{"compound": "zinc blende GaAs", "system": "zinc-for-gallium substitution (ZnGa), charge -1, atom: As with 3 Ga at 2.43 Å and 1 Zn at 2.44 Å, 2.4 Å from the defect", "method": "r²SCAN ΔSCF", "remark": "such values missed their lab check; one k-point can split like atoms by about 0.3 eV", "core-level As 3d binding-energy shift (relative to the perfect crystal) [eV]": -0.52, "initial-state part of the As 3d shift (relative to the perfect crystal) [eV]": -0.55, "final-state (screening) part of the As 3d shift (relative to the perfect crystal) [eV]": 0.03}